First-principles data

We ran GGA-PBEsol on the (100) surface of Zn4Cu4Hf (I4/mmm) (4.2 Å thick) (remark: doubtful) and found that its average DOS within approximately ±0.2 eV of the Fermi level is 0.415 states/eV per atom.